[PBEsol] wolframite-type ScTaO4 [P2/c], As substituting for O (next to 2 Sc and 1 Ta), 1 in 16: net spin magnetisation per cell = 1 μB, highest spin moment of any atom = 0.361 μB
[HSE06] orthorhombic Cs2PdS2 [Cmc21], (110)-oriented surface, 10.6 Å thick: conduction band minimum below the vacuum level = 1.1 eV
[PBEsol] tetragonal TiMnSb [P4/nmm], (100)-oriented surface, 8.1 Å thick: net magnetic moment μ = 0.2 μ_B/atom
[r2SCAN] hexagonal Ti4InGeN2 [P-6m2], C-on-N substitution (C_N), on 1 of 8 sublattice sites: substitutional energy = 1.3 eV
[PBEsol] monoclinic CaMg2Co9 [C2/m]: lattice parameter a = 8.357 Å, b-axis length = 4.825 Å, unit-cell parameter c = 8.222 Å
[r2SCAN] orthorhombic Y2InN [Cmcm]: cell volume per atom = 20 A^3/atom
[r2SCAN] monoclinic ordered Hg0.6Zn0.4Se [Cm], neutral vacancy on the Zn sublattice (V_Zn) (site 2 of 2), 30 atoms/cell: average outward relaxation of the first-neighbor shell around the defect = -0.103 Å, maximum host-atom displacement Δr_max = 0.226 Å
[HSE06+D3(BJ)] trigonal PbZnS2 [P3m1], neutral vacancy on the Pb sublattice (V_Pb) (3-fold site), 32-atom supercell, referenced to the pure elements (remark: doubtful: it includes the strain energy of another functional's geometry): energy of formation = 3.9 eV
[r2SCAN] orthorhombic LaYZn4Ga4 [Cmmm]: mean density of states in a window of roughly ±0.4 eV centred on EF = 0.298 states/eV per atom, alloy formation enthalpy from the I4/mmm parent compounds YZn2Ga2 and LaZn2Ga2 = 5.481 meV per atom
[MACE-MPA-0 (machine-learned potential)] monoclinic Zr3TiMoC5 [Cm], neutral vacancy on the C sublattice (V_C) (site 5 of 5), 30-atom supercell, referenced to the pure elements: energy of formation = -0.6 eV
[r2SCAN] tetragonal MgTiNi [P4/nmm], (100)-oriented surface, 6.0 Å thick: workfunction = 3.7 eV
[HSE06+D3(BJ)] TaPt2S2Se4 [P3m1], neutral Ta-on-Pt antisite (next to 3 S and 3 Se), 36-atom cell: mean density of states in a window of roughly ±0.4 eV centred on EF = 0.290 states/eV per atom
[r2SCAN] Ti3C2Si [P63/mmc], Cr substituting for Ti (3-fold site), 1 in 24: mean density of states in a window of roughly ±0.4 eV centred on EF = 0.347 states/eV per atom
[PBEsol] trigonal SnHgS2 [P-3m1]: compression modulus = 24 GPa
[MS-B86bl] tetragonal HfZrCSi [P4/mmm], (110)-oriented surface, 5.0 Å thick (remark: doubtful): workfunction = 4.6 eV
[r2SCAN+rVV10] tetragonal Ba2NiO4 [I4/mmm], neutral Ba interstitial (Ba_i), 35-atom supercell, referenced to the pure elements: energy of formation = 0.3 eV
[PET-MAD-S 1.6 (machine-learned potential)] TaW7 [P-4m2]: compression modulus = 232 GPa
[PBEsol] trigonal RbKPdC2 [P3m1], B-on-C substitution (B_C) (site 2 of 2), on 1 of 12 sublattice sites (remark: doubtful): net spin magnetisation per cell = 1 μB, highest spin moment of any atom = 0.223 μB
[PBEsol] tetragonal NbRh [P4/mmm], Cu-on-Rh substitution (Cu_Rh), on 1 of 16 sublattice sites: mean density of states in a window of roughly ±0.4 eV centred on EF = 0.846 states/eV per atom
[LDA] rhombohedral Ti2GeN [R-3m], (11-20)-oriented surface, 9.0 Å thick: workfunction = 3.4 eV
[r2SCAN] monoclinic ordered Cs2TlRhBr0.5Cl5.5 [Pm], mid pair: calculated largest energy gap near the Fermi level = 1.793 eV, calculated energy gap between occupied and unoccupied states = 1.793 eV
[HSE12s] cubic Fr3IrF6 [Fm-3m], (110)-oriented surface, 6.8 Å thick (remark: doubtful: the cells may differ in a second way, such as a distortion that only some of them made, so their differences needn't come from the stated change): conduction band minimum below the vacuum level = 1.5 eV
[r2SCAN+D3(BJ)] hexagonal CaC12 [P6/mmm], isolated sheet, layer number N = 1: workfunction = 3.5 eV
[r2SCAN] monoclinic Na3BS3 [C2/c], Cl-on-S substitution (Cl_S) (site 2 of 2), on 1 of 12 sublattice sites: net spin magnetisation per cell = 1 μB, highest spin moment of any atom = 0.298 μB
[HSE12s] hexagonal Sr2CoCuP2 [P-6m2], (11-20)-oriented surface, 7.8 Å thick: conduction band minimum below the vacuum level = 2.3 eV
[r2SCAN] Ru4Co3Au2 [Fmm2] (remark: not the ground state; doubtful: it includes the strain energy of another functional's geometry): alloy formation enthalpy from the I4/mmm parent compounds Ru4Au5 and Ru4Co5 = 10.61 meV per atom
[WC] orthorhombic SrZn2Al5 [Immm], (010)-oriented surface, 18.3 Å thick (remark: doubtful: it includes the strain energy of another functional's geometry): γ_surf = 0.9 J m⁻²
[SCAN+rVV10] monoclinic ordered HgGeP1.5As0.5 [C2], Se-on-P substitution (Se_P) (site 2 of 2), on 1 of 12 sublattice sites: calculated energy gap between occupied and unoccupied states = 0.000 eV
[optB86b-vdW] tetragonal WNi3 [I4/mmm]: mean density of states in a window of roughly ±0.2 eV centred on EF = 0.692 states/eV per atom, mean Fermi velocity ⟨vF⟩ = 3.109 10⁵ m/s
[HSE06] monoclinic ScSeS [P21], (100)-oriented surface, 3.7 Å thick (remark: doubtful: the cell's symmetry or starting geometry may have kept it from a lower structure): calculated VBM–CBM gap = 0.0 eV
[MACE-MPA-0 (machine-learned potential)] rhombohedral Sc2AsSe [R-3m]: cell volume per atom = 21 A^3/atom
[WC] orthorhombic Ca8BiSbTe4Br2 [C222]: ΔHf = -1.5 eV per atom